DFT results

[DFT-r2SCAN] cubic perovskite BaMoO3, Cr_Mo defect, 1 in every 8 substituted: largest spin moment on one atom = 2.450 μB